HISS run on GeSi5 (P2/c) finished: theoretical energy band gap = 1.36 eV
DFT (PBEsol) run on Ni2PdCo (P-6m2, no. 187), (11-20) surface, film 6.4 angstroms in thickness finished: theoretical energy band gap = 0.00 eV
r²SCAN+D3(BJ)-ATM run on Zn2SrK2S4 (C2/m, no. 12), (010) surface, film 8.0 angstroms in thickness finished: theoretical energy band gap = 1.81 eV
DFT (r2SCAN) run on TiZrHf2N4 (C2/m, no. 12), (010) surface, film 4.7 angstroms in thickness finished: theoretical energy band gap = 0.00 eV
hybrid DFT (HSE06) run on Al4AgYGe2 (R-3m, no. 166), (11-20) surface, film 4.2 angstroms in thickness finished: theoretical energy band gap = 0.00 eV
rMS-RPBEl run on Pt2ZrSr (P4/mmm, no. 123), (110) surface, film 12.0 angstroms in thickness finished: theoretical energy band gap = 0.00 eV
DFT (PBEsol) run on InPd2Mg3 (P4/mmm, no. 123), (110) surface, film 6.6 angstroms in thickness finished: theoretical energy band gap = 0.00 eV
hybrid DFT (HSE06) run on InGaP2 (R-3m), (11-20) surface, 8.0 Å film finished: theoretical energy band gap = 1.48 eV [measured: InGaP2 (phase not stated): band gap 1.83 eV (p-type layer in tandem cell)]